1. CrFe2GaC (P4/mmm, No. 123), neutral antisite Fe on the Cr sublattice, 30-atom cell, from the pure elements: HSE06 hybrid DFT (remark: doubtful: it includes the strain energy of another functional's geometry) ΔEf 0.22 eV